DFT results

An O atom (bonded to 2 In and 1 Ga; 2.61 Å from the defect) at interstitial H (charge -1; as H on metal; nearest metals In at 1.8 Å, In at 1.9 Å, Ga at 3.1 Å, In at 3.2 Å and In at 3.4 Å) in a-InGaO (In:Ga = 3:1) was studied in r2SCAN meta-GGA (remark: such values missed their lab check; a learned potential made the glass; usually not the lowest form at this charge; includes a lasting rearrangement of the glass), where its quadrupole coupling C_Q of ¹⁷O equals 3.50 MHz and its field-gradient asymmetry η equals 0.70. Within r²SCAN on HSE06 geometries, a V_O-H_i pair in sinoite (Si2N2O) (charge -2, spin 1/2, about C1 symmetry, nucleus: H with 1 Si at 1.56 Å, part of the defect, 1.56 Å from the atom with the most spin) is found to have an isotropic ¹H hyperfine coupling a of -18.9 MHz, an axial ¹H hyperfine coupling b (A∥ = a + 2b) of -3.59 MHz and a net spin on the atom (in its Voronoi cell) of 0.042 electrons.